Computed values

Compound  Symmetry  Case  Functional  Remark  Surface formation energy [J/m2]
CaRhGeSi2  No. 107  (100) slab, 4.2 Å film  r2SCAN  -  1.11
CaY2Au3  P4/mmm  (110) surface, 10.1 Å film  HSE06  doubtful: it includes the strain energy of another functional's geometry  0.90
SrMoO4  No. 14  (001) slab, 10.5 Å film  LDA  doubtful: it includes the strain energy of another functional's geometry  0.46
BaZn3Ga  No. 107  (100) slab, 4.5 Å film  r2SCAN+D3(BJ)-ATM+SOC  -  0.92
KAu3Sn3  No. 59  (001) slab, 9.3 Å film  optB86b-vdW  doubtful: it includes the strain energy of another functional's geometry  0.67
Nb8Fe  No. 69  (010) slab, 9.7 Å film  PBEsol  -  2.56
ScTi3  Pmmn  (001) surface, 20.9 Å film  HSE06  doubtful: it includes the strain energy of another functional's geometry  1.77
VPd  No. 62  (100) slab, 9.2 Å film  PBEsol  -  2.20